r2SCAN+rVV10//rev-vdW-DF2 run on solid Zn(C8H14NO2)2 (C8H14NO2 has SMILES CCCN=C(C)C=C([O-])OC), molecular crystal, space group P-1, 2 formula units per primitive cell (remark: the same calculation in rev-vdW-DF2 missed its lab check on differences between like compounds) finished: electronic sublimation energy (no vibrational corrections) = 155.3 kJ/mol, molar enthalpy of sublimation at T = 298 K = 151.6 kJ/mol
r2SCAN+rVV10//rev-vdW-DF2 run on solid Mo(C5H4tBu)2Br2, molecular crystal, P21212, Z = 2 (primitive cell) (remark: the same calculation in rev-vdW-DF2 missed its lab check on differences between like compounds) finished: electronic sublimation energy (no vibrational corrections) = 162.2 kJ/mol, molar enthalpy of sublimation at T = 298 K = 157.6 kJ/mol
PBE0-D4//rev-vdW-DF2 run on the sublimation 1/2 Ti2(C3H9NSi)2(C5H4Me)2Cl2(s) → TiC9ClH16NSi(g) (C3H9NSi has SMILES C[Si](C)(C)[N-2]), molecular crystal, space group P-421c, 4 formula units per primitive cell (remark: the same calculation in rev-vdW-DF2 missed its lab check on differences between like compounds) finished: electronic sublimation energy (no vibrational corrections) = 265.3 kJ/mol, sublimation enthalpy at 298 K, estimated as the static lattice energy magnitude minus 2RT = 260.3 kJ/mol
r2SCAN-D4//rev-vdW-DF2 run on solid Ru(C16H36Si4)(CO)3 (C16H36Si4 has SMILES C[Si](C)(C)C1=C([Si](C)(C)C)C([Si](C)(C)C)=C1[Si](C)(C)C), molecular crystal, space group P21/c, 4 formula units per primitive cell (remark: the same calculation in rev-vdW-DF2 missed its lab check on differences between like compounds) finished: electronic sublimation energy (no vibrational corrections) = 115.4 kJ/mol, sublimation enthalpy at 298 K, estimated as the static lattice energy magnitude minus 2RT = 110.4 kJ/mol, van der Waals (D4) contribution to the static-lattice sublimation energy = 85.0 kJ/mol